Calculated properties

| Compound | Space group | Theory | Bulk elastic modulus [GPa] |
|---|---|---|---|
| rhombohedral CsNa$_2$InCl$_6$ | R3 | GGA-PBEsol | 15 |
| CaSc2Ir3 | P4/mmm | SOGGA | 142 |